Ca4V2O9 (space group P-3c1, #165) | r2SCAN shifted to the HSE06 gap | long-wavelength limit of the optical refractive index n∞: 2.12 | optical permittivity ε_opt: 4.48 | optical constant n at 589 nm: 2.20 | optical anisotropy Δn in the long-wavelength limit: 0.065 | Δn at 589 nm: 0.074 | Abbe number (νd): 17